Calculated properties

When Ag4SbS5 (space group I4/m) is calculated with r²SCAN, the Ag 4d orbital occupancy per atom is 9.7, the mean energy of the filled silver 4d states measured from the Fermi level is -3.81 eV, the Sb 5s orbital occupancy per atom is 1.7, the mean energy of the filled antimony 5s states measured from the Fermi level is -9.63 eV, the Sb 5p orbital occupancy per atom is 2.4 and the S 3p orbital occupancy per atom is 4.7.

We ran r2SCAN+rVV10 on BaAg2SnSe2S2 (space group C2) and found that its hole effective mass at 9 degrees from the crystallographic c direction is 0.32 m₀, its m_h* along b is 0.38 m₀ and its hole effective mass at 9° from the normal to the bc plane is 0.78 m₀.